| compound | space group | case | method | remark | result |
|---|---|---|---|---|---|
| MgH4ZnO4 | - | neutral V_O defect (3-fold site) in a sheet, 20-atom simulation cell | DFT (PBE) | doubtful | ionization energy 3.71 eV |
| InGaAlAs3 | Imm2 | - | rSCAN | - | theoretical VBM–CBM gap 0.97 eV |
| HfSSe | R3m | P_Se defect (site 2 of 2), substituted fraction x = 1/8 | DFT (PBEsol) | doubtful | net spin magnetisation per cell 0.475 μB; maximum atom-resolved spin moment 0.142 μB |
| L21-TiNi2Al | - | (110) surface, 6.3 Å slab | DFT (r2SCAN) | - | mean density of states in a window of roughly ±0.2 eV centred on E_F 0.558 states/eV per atom |